| Compound | Symmetry | Method | κph,a (300 K, r2SCAN BTE) [W m-1 K-1] | Lattice thermal conductivity along the b axis at 300 K (BTE, r2SCAN) [W m-1 K-1] | c-axis κ_lat at 300 K from first-principles Boltzmann transport (r²SCAN) [W m-1 K-1] | Cutoff MFP giving half of the total lattice thermal conductivity at 300 K by the BTE with the r2SCAN meta-GGA [nm] | Directionally averaged lattice thermal conductivity κl at 300 K for a monoisotopic composition (Peierls–Boltzmann equation, r2SCAN) [W m-1 K-1] | Proportion of heat-carrying phonon scattering due to four-phonon interactions in an r2SCAN BTE calculation at 300 K [%] |
|---|---|---|---|---|---|---|---|---|
| In₂GeS | I4̄2d, tetragonal | r2SCAN | 8.14 | 8.14 | 7.77 | 117.2 | 8.12 | 20.0 |